Calculated properties

compound	symmetry	system	method	remark	⁶⁹Ga principal hyperfine coupling constant (smallest in magnitude) [MHz]	⁶⁹Ga A-tensor eigenvalue of intermediate magnitude [MHz]	⁶⁹Ga principal hyperfine coupling constant (largest in magnitude) [MHz]
wurtzite GaN	P63mc	Mn on Ga's site next to Zn on Ga's site, charge 0, spin 3/2, about Cs symmetry, nucleus: Ga with 4 N at 1.94 to 1.98 Å, 3.18 Å from the atom with the most spin, mean of 2 alike	HSE06	the isotropic part lacks core polarization	11.3	11.8	13.7
beta-Ga2O3	C2/m	Be on Ga's site next to a vacancy of O, charge 0, spin 1/2, on the Ga site with 4 O at a mean 1.84 Å and the O site with 3 Ga at a mean 1.91 Å, about Cs symmetry, nucleus: Ga with 4 O at 1.83 to 1.88 Å, 3.42 Å from the atom with the most spin	HSE06	this charge is never the stable one; the isotropic part lacks core polarization	142	142	155